We ran mBJ on low-pressure Mg3BN3 and found that its theoretical E_g (mBJ) is 2.46 eV.